First-principles data

crystal; system; method; remark; energy released on binding a free O atom, with the defect in charge state -1 both before and after [eV]; energy cost of removing the bound O as a free atom with E_F at the conduction band edge of 4H-SiC [eV]
a C dangling bond (backed by three C, a C on a Si site of the top layer) with added O near the interface of SiO2 on the polar faces of 4H-SiC (model 4); 1.1 Å into the 4H-SiC from interface 1, the Si face, (0001), of 4H-SiC against SiO2; DFT (r2SCAN); "one site in one model; the site was built around H, so may be tight; a lower structure may be missing; the defect moves or rebonds away from this site; its depth differs with its charge; not checked against measurements"; 6.16; 5.89